Simulation summary

When the gas-phase reaction MoEt4 → MoEt3 + Et is calculated with PBE0-D3(BJ), the DH_298 (bond dissociation enthalpy) is 238.7 kJ/mol and the molar reaction entropy Δ_rS_m at 298 K and 1 bar is 200 J/(mol K).
When the gas-phase reaction In(NCO)3 → In(NCO)2 + NCO is calculated with PBE0-D3(BJ) (remark: not checked against measurements), the DH_298 (bond dissociation enthalpy) is 334.1 kJ/mol and the molar reaction entropy Δ_rS_m at 298 K and 1 bar is 164 J/(mol K).
When the gas-phase reaction V(CF3)4 → V(CF3)3 + CF3 is calculated with r2SCAN-D4//PBE0-D3(BJ) (remark: the functionals disagree widely; a species has a lower, rearranged form), the DH_298 (bond dissociation enthalpy) is 241.5 kJ/mol.
When the gas-phase reaction TiMeCl3 → TiMeCl2 + Cl is calculated with r2SCAN-D4//PBE0-D3(BJ), the DH_298 (bond dissociation enthalpy) is 437.3 kJ/mol.